First-principles data

α-cristobalite SiO2(101) with 4.9 Q3 silanols (single Si-OH) per nm², reaction O-SiHMe2* + O3 → O-SiHMe(OOOMe)* (oxidant's insertion; following O-H* + SiH2Me2 → O-SiHMe2* + H2; the grafted Si is bonded to one O of the surface), 1.63 nm² cell / ωB97M-V//r²SCAN+rVV10 (remark: not checked against measurements; a lower path may exist; a spin crossing wasn't calculated; one determinant describes ozone poorly; other bonds change too) / energy barrier measured from the adsorbed state: 1.27 eV / transition state energy with respect to the isolated reactants: 0.94 eV / Ea,rev: 4.27 eV / energetic span δE, max(Ej − Ei) with state j after state i: 1.27 eV